First-principles data

* Si3N4(10-10) (β phase, clean surface + 0.8 adsorbed HCl per nm²), 1.32 nm² cell: r2SCAN+rVV10 (remark: a rebuilt layer, which a real surface needn't reach) mean Bader charge before modification of surface N bonded to 1 H of the added atoms -2.28 e, average Bader charge on surface N atoms with 1 added H, after surface modification -2.03 e, pre-modification average N–Si back-bond distance (bonds that remain unbroken) at surface N sites that bind 1 added H 1.614 Å, average length of the unbroken N–Si back bonds after surface modification, for surface N atoms with 1 added H attached 1.695 Å
* structure obtained from a monolayer of MoS2 by exchanging 11.5 S/nm² for 2 O apiece, 1.40 nm² cell: r2SCAN+rVV10 (remark: a rebuilt layer, which a real surface needn't reach) mean Bader charge before the modification, lifted surface Mo bonded to 4 O of the added atoms 1.33 e, final mean Bader charge on lifted surface Mo with 4 bonds to added O 2.72 e
* aminated monoclinic HfO2(001), with 3.8 bridging NH2 and 3.8 bridging OH per nm², after replacing 1.9 NH2 per nm² by Br, 1.05 nm² cell: r2SCAN+rVV10 (remark: a rebuilt layer, which a real surface needn't reach; the starting surface has a lower form) mean Bader charge before modification of surface Hf bonded to 1 Br of the added atoms 2.66 e, average Bader charge on surface Hf atoms with 1 added Br, after surface modification 2.65 e, pre-modification average Hf–O back-bond distance (bonds that remain unbroken) at surface Hf sites that bind 1 added Br 2.086 Å, average length of the unbroken Hf–O back bonds after surface modification, for surface Hf atoms with 1 added Br attached 2.118 Å
* GaN(10-10) (initially clean) + 1.0 HF(ads) per nm², 0.99 nm² cell: r2SCAN+rVV10 mean Bader charge before modification of surface N bonded to 1 H of the added atoms -1.59 e, average Bader charge on surface N atoms with 1 added H, after surface modification -1.49 e, pre-modification average N–Ga back-bond distance (bonds that remain unbroken) at surface N sites that bind 1 added H 1.858 Å, average length of the unbroken N–Ga back bonds after surface modification, for surface N atoms with 1 added H attached 1.939 Å
* fluorinated wurtzite ZnO(0001) (5.6 bridging F/nm²) after adsorption of 7.4 HF/nm², 1.08 nm² cell: r2SCAN+rVV10 (remark: a rebuilt layer, which a real surface needn't reach; the polar slab has an unscreened field) mean Bader charge before the modification, lifted surface O bonded to 2 H of the added atoms -1.26 e, final mean Bader charge on lifted surface O with 2 bonds to added H -1.26 e, ⟨d(O–Zn)⟩ before modification (unbroken back bonds, lifted surface O bound to 2 added H) 1.994 Å, ⟨d(O–Zn)⟩ after modification (unbroken back bonds, lifted surface O bound to 2 added H) 2.211 Å
* mono-H-terminated Si(100)-(2×1) (one H bonded to each dimer atom) following adsorption of 0.8 HF per nm², 1.18 nm² cell: r2SCAN+rVV10 (remark: a rebuilt layer, which a real surface needn't reach) mean Bader charge before modification of surface Si bonded to 1 F of the added atoms 0.68 e, average Bader charge on surface Si atoms with 1 added F, after surface modification 1.46 e, mean Si–Si back-bond length before modification, for back bonds that stay intact, surface Si bonded to 1 of the added F 2.356 Å, d_bb(Si–Si), mean over intact back bonds, after modification, surface Si bonded to 1 added F 2.349 Å
* OH-terminated a-InGaZnO4 with 6.9 HCl/nm² adsorbed (rearranged structure), 1.16 nm² cell: r2SCAN+rVV10 (remark: a rebuilt layer, which a real surface needn't reach; one patch of a glass that a learned potential made) mean Bader charge before modification of surface O bonded to 1 H of the added atoms -1.29 e, average Bader charge on surface O atoms with 1 added H, after surface modification -1.29 e, mean length of the intact back bonds to Ga, In, Zn before the modification (surface O bonded to 1 H of the added atoms) 1.899 Å, mean length of the intact back bonds to Ga, In, Zn after the modification (surface O bonded to 1 H of the added atoms) 1.959 Å
* initially bare In2O3(111) slab in the bixbyite structure with 6.8 O/nm² removed and 2 Br added in place of each, 1.78 nm² cell: r2SCAN+rVV10 (remark: a rebuilt layer, which a real surface needn't reach) mean Bader charge before the modification, lifted surface In bonded to 5 Br of the added atoms 1.92 e, final mean Bader charge on lifted surface In with 5 bonds to added Br 1.48 e
* rearranged fluorinated (110)-oriented rutile TiO2 surface with terminal and bridging F species, after adsorption of 7.0 × 10¹⁴ HF molecules/cm², 1.15 nm² cell: r2SCAN+rVV10 (remark: a rebuilt layer, which a real surface needn't reach; sensitive to the slab's thickness) mean Bader charge before modification of surface O bonded to 1 H of the added atoms -1.11 e, average Bader charge on surface O atoms with 1 added H, after surface modification -1.24 e, pre-modification average O–Ti back-bond distance (bonds that remain unbroken) at surface O sites that bind 1 added H 1.891 Å, average length of the unbroken O–Ti back bonds after surface modification, for surface O atoms with 1 added H attached 2.006 Å
* N/Mo(110) with 4.8 N atoms nm⁻² adsorbed on the originally clean surface, 0.84 nm² cell: r2SCAN+rVV10 mean Bader charge before modification of surface Mo bonded to 1 N of the added atoms -0.07 e, average Bader charge on surface Mo atoms with 1 added N, after surface modification 0.30 e, mean Mo–Mo back-bond length before modification, for back bonds that stay intact, surface Mo bonded to 1 of the added N 2.695 Å, d_bb(Mo–Mo), mean over intact back bonds, after modification, surface Mo bonded to 1 added N 2.716 Å
* I/Cu(100) with 11.8 I atoms nm⁻² adsorbed on the originally clean surface, 1.01 nm² cell: r2SCAN+rVV10 (remark: a rebuilt layer, which a real surface needn't reach) mean Bader charge before modification of surface Cu bonded to 2 I of the added atoms -0.02 e, average Bader charge on surface Cu atoms with 2 added I, after surface modification 0.17 e, mean Cu–Cu back-bond length before modification, for back bonds that stay intact, surface Cu bonded to 2 of the added I 2.497 Å, d_bb(Cu–Cu), mean over intact back bonds, after modification, surface Cu bonded to 2 added I 2.528 Å
* rearranged configuration of the OH-covered amorphous Al2O3 surface after exchange of 3.6 OH groups per nm² for Br, 1.11 nm² cell: r2SCAN+rVV10 (remark: a rebuilt layer, which a real surface needn't reach; one patch of a glass that a learned potential made) mean Bader charge before modification of surface Al bonded to 1 Br of the added atoms 2.58 e, average Bader charge on surface Al atoms with 1 added Br, after surface modification 2.54 e, pre-modification average Al–O back-bond distance (bonds that remain unbroken) at surface Al sites that bind 1 added Br 1.821 Å, average length of the unbroken Al–O back bonds after surface modification, for surface Al atoms with 1 added Br attached 1.847 Å